Computed values

formula	case	method	remark	shortest pseudocubic lattice constant [Å]	middle pseudocubic lattice constant [Å]	longest pseudocubic lattice constant [Å]	volume per formula unit [Å^3]	largest atomic shift from an ideal position [Å]
perovskite modification of SrSnO3	stress-free, space group Pnma	r2SCAN+rVV10	not checked against measurements	4.034	4.039	4.039	65.81	0.40
perovskite modification of LaGaO3	stress-free, space group Pnma	r2SCAN+rVV10	not checked against measurements	3.883	3.891	3.891	58.80	0.39